DFT results

r²SCAN + T-matrix and Boltzmann transport predicts that I_{C} in cubic diamond (carbon) (charge state +2, 1 unpaired electron, free-carrier scattering neglected, defect concentration 1 × 10²⁰ cm⁻³) (remark: this method missed its lab check on dopants that give free carriers; leaves out scattering by the defect's spin or reorientation) has a lattice thermal conductivity at room temperature with a boundary scattering length of 20 nm of 56.7 W/mK, a lattice thermal conductivity at room temperature with a boundary scattering length of 100 nm of 130 W/mK and a lattice thermal conductivity at room temperature with a boundary scattering length of 1000 nm of 201 W/mK.